Compound, System, Functional, Remark, "lg θ_eq for molecular adsorption at 250 °C, with no reactions considered"
methylated amorphous SiO2 with 2.8 Si-CH3/nm² and 1.4 OH/nm² (model of SiOCH), "tetrakis(dimethylamido)zirconium adsorbed, A = 1.45 nm², P = 10 Pa", transition-state theory on rev-vdW-DF2//r2SCAN+rVV10, not checked against measurements; one patch of a glass that a learned potential made; the slab may have a lower form, -9.5